Simulation summary

Task: estimate the BEEF-vdW result for TiPt2Se4Te2 (Cm).
Answer: mean density of states in a window of roughly ±0.2 eV centred on E$_F$ 0.292 states/eV per atom